Simulation summary

When an O atom (bonded to 1 In and 2 Ga; 2.29 Å from the defect) at interstitial H (charge +1; as a hydroxyl; nearest metals Ga at 2.3 Å, In at 2.5 Å, Ga at 2.5 Å, Zn at 2.6 Å and Ga at 2.7 Å) in non-crystalline InGaZnO₄ formed by cooling at 270 kelvin per picosecond is calculated with r²SCAN (remark: not checked against measurements; a learned potential made the glass; without the cell's charged background, about 0.2 eV higher per unit of positive charge; with the core hole its sign may differ), the initial-state contribution to the O 1s binding energy shift from the average over O atoms in the defect-free film is 0.32 eV and the ΔEB(O 1s, initial state) with respect to the same site in the defect-free cell is 0.16 eV.